Calculated properties

The reaction Si-O + HCl → Si-Cl + H-O of one molecule with one Si-O bond in amorphous SiO2 of ordinary density, built by bond switching (at one 1.62 Å bond picked as typical, with the attacked Si bonded to 4 O, and the leaving O to 2 Si at an angle of 156° to the bond) was studied in PBE0-D3(BJ) on r2SCAN+rVV10 geometries (remark: not checked against measurements; the glass is a bond-switching model), where its energy of the pre-reaction complex relative to the gas-phase molecule and the bare glass equals -0.41 eV.
Within r2SCAN-D4//ωB97X-D3(BJ), the gas-phase ligand exchange Hf(N(CH3)2)4 + SiCl4 → Hf(N(CH3)2)3Cl + SiCl3N(CH3)2 (remark: not checked against measurements; a far lower saddle may exist) is found to have an enthalpy of activation at 298 K (singlet pathway, from separated reactants) of -43.4 kJ mol⁻¹.
Within rev-vdW-DF2 on r2SCAN+rVV10 geometries, one N2 molecule in ZrSiO4 (amorphous) (deepest energy well in a single cell, centered 2.25 Å from the closest atom of the undisturbed matrix, with a closest contact of 2.49 Å between N and O) (remark: not checked against measurements; a learned potential made the glass) is found to have a solution energy (relative to the free gas, negative if bound) of 0.42 eV.
Within r2SCAN+rVV10, zinc blende AlN with Li on 4.17% of the cation sites and Hf on 8.33% of the cation sites (stress-free, one quasi-random Al42Hf4Li2N48 cell) (remark: not checked against measurements) is found to have a unit-cell dimension a of 4.423 Å.
The ligand transfer F* + SiHCl(CH3)2 → Cl* + SiHF(CH3)2, which hands Cl to a top Al atom (originally bonded to 5 F) on α-AlF3(11-20) (1.39 nm² cell) was studied in r2SCAN+rVV10, where its r(Cl-Al) at the TS, bond formed equals 2.26 Å, its r(Si-F) at the TS, bond formed equals 2.04 Å, its silicon-chlorine distance in the transition-state geometry, for the bond that breaks equals 2.61 Å and its ω_imag at the TS, lower bound on its absolute value equals 139 cm⁻¹.
Within ωB97M-V/C-PCM//B3LYP-D4, Ti–N bond cleavage in Ti(OH)3-NH2 (a cluster model of an oxidized titanium nitride surface) by HCl in aqueous solution (reactants plus 3 explicit H2O, preformed etchant complex conc. 1 M, incoming group attaches to the metal first) (remark: this method missed its lab check; the metal has fewer neighbors than in many solids, so may react far more easily than its film; the metal may hold too few waters; ωB97M-V's barriers on metals are below measured ones) is found to have a Gibbs free energy of activation ΔG‡ at 25 °C for the greatest climb from the reactants or any previously reached minimum of 39.4 kJ mol⁻¹ and a decadic logarithm of the Eyring–Polanyi rate per bond in s⁻¹ at 25 °C with the pre-formed etchant complex at 1 mol dm⁻³ of 5.9.
The ligand transfer Cl* + CH3COOH → CH3COO* + HCl, which hands CH3COO to a top Ni atom (originally bonded to 5 Cl) on NiCl2(10-14) (in-plane supercell area: 1.44 nm2) was studied in r2SCAN+rVV10, where its zero-point vibrational energy correction to the barrier from the adsorbed state equals -0.12 eV, its ZPE correction to the transition-state energy (vs. separated reactants) equals -0.08 eV, its change in zero-point energy on adsorption, before reaction equals 0.05 eV and its zero-point contribution to the reaction energy with reactants and products both at infinite separation equals -0.12 eV.
Within HSE06 on r2SCAN+rVV10 geometries, monoclinic (P21/c) HfO2 with La on 12.5% of the cation sites and compensating vacancies on 3.12% of the O sites (clamped to the polar phase's (001) plane at -2% biaxial strain, in its own lowest orientation, one quasi-random Hf28La4O62 cell) (remark: not checked against measurements; the polar phase is strongly distorted) is found to have a relative energy (polar Pca2_1 film = 0) of -8.1 meV per formula unit.
Within DFT-HSE06, Ti-on-Hf substitutional defect near the amorphous HfO2/amorphous InGaZn4O7 heterointerface (a-HfO2 side, 0.7 Å from interface 1, site with 5 O nearest neighbors) (remark: one site in one model; shallow levels aren't counted) is found to have a Fermi-level-independent charge state in the band gap of amorphous InGaZn4O7 of 0.00 e.
Within rev-vdW-DF2, an ordered monolayer of the phosphonic acid C18H39O3P (R-PO(OH)2 → RPO3H* + H*, R = octadecyl, H* on a surface anion) on bare β-Ga2O3(010) (4.37 molecules per nm², 3 per cell) (remark: this kind of calculation missed its lab check; such changes were mostly too negative; protons moved, so the layer isn't quite the equation's product) is found to have a change in work function after coating, taken as the vacuum-level step with band bending neglected of -1.13 eV.
the product complex in the ReCl4 + SiCl4 abstraction channel of the gas-phase ReCl5 + SiCl3 reaction (quartet state) was studied in ωB97X-V, where its Re–Cl separation for the bond that undergoes scission in the reaction equals 2.76 Å, its Mayer bond order (MBO) of the Re–Cl bond cleaved during the reaction equals 0.24, its silicon–chlorine distance for the bond that the reaction forms equals 2.06 Å and its Mayer bond order of the new Si–Cl bond made by the reaction equals 1.11.
The band of the symmetric Ge-H stretch of GeH2 bonded to two Ge (one mode per cell) at the reacting site after the step Ge2H6(g) → Ge2H5* + H* (at the two atoms of one dimer (bare Si and bare Ge)) on clean Si(001)-2×1 (2.4 nm² cell) was studied in DFT-PBEsol (remark: not checked against measurements; the product may have lower forms; rough, from few k-points), where its in-plane infrared intensity I_x + I_y per cell equals 100 km/mol.
A Ni-for-Al substitution in 2H-aluminum nitride (charge -2, spin 1/2, about Cs symmetry, nucleus: Ni with 4 N at 2.06 to 2.18 Å, part of the defect and with the most spin) was studied in r2SCAN on HSE06 geometries (remark: transition-metal guests' couplings missed their lab check; the orbital term is left out, and may be large), where its ⁶¹Ni anisotropic hyperfine interaction constant b (A_∥ = a + 2b) equals -78.6 MHz.
Ag on In's site in bixbyite In2O3 [Ia-3] (on the In site with 6 O neighbours at a mean 2.19 Å, net spin 0 μB at charge 0 and 1 μB at charge -1) was studied in DFT-r2SCAN, where its generalized coordinate change ΔQ, charge states 0/-1 equals 1.87 amu^½ Å and its largest single-atom relaxation between charge states 0 and -1 equals 0.19 Å.
Within r2SCAN on HSE06 geometries, Sc on Si's site next to interstitial C in 4H-SiC [P63mc] (4H polytype, charge -2, spin 1/2, on the quasi-cubic site of Si, about Cs symmetry, nucleus: Sc with 5 C at 2.09 to 2.17 Å, part of the defect, 2.09 Å from the atom with the most spin) is found to have an atomic spin population (Voronoi partitioning) of 0.124 electrons.
Si–C bond cleavage by aqueous HF2⁻ in the low-k organosilicate cluster model Si(OH)3-CH3 (no further explicit waters, etchant at 1 mol/L, associative path) was studied in ωB97M-V/SMD//B3LYP-D4 (remark: this method missed its lab check; B3LYP-D4 and ωB97M-V disagree, so the saddle may be misplaced; with so few waters the barrier may be far off), where its gas-phase electronic component of the free-energy barrier at 25 °C equals 143.5 kJ mol⁻¹, its continuum solvation term of the activation Gibbs energy ΔG‡ at 25 °C equals -8.7 kJ mol⁻¹, its ΔZPE‡ at 25 °C equals -0.6 kJ mol⁻¹, its thermal contribution to the activation enthalpy (excluding zero-point energy) at 25 °C equals -2.9 kJ mol⁻¹ and its entropic contribution (−TΔS‡) to the Gibbs free energy of activation at 25 °C equals 10.1 kJ mol⁻¹.